Simulation summary

* AgCu [R3̄m], substitutional Cd on the Ag site (CdAg) (site 3 of 3), x_Cd = 6.67%: GGA-PBEsol DOS within ~0.4 eV of EF 0.279 states/eV per atom
* Ca2MgZnN [P4/mmm]: PET-MAD-S 1.6 (machine-learned potential) bulk modulus K 54 GPa
* V₅MnSi₂ [P4̄m2]: r²SCAN (remark: doubtful: the average over energy may be far from the value at the Fermi level itself, and can even change the other way) DOS within ~0.4 eV of EF 0.779 states/eV per atom
* Ba₂LaRuO₆ [Fm3̄m]: GGA-PBEsol (remark: not the ground state) formation energy from the elements -2.45 eV/atom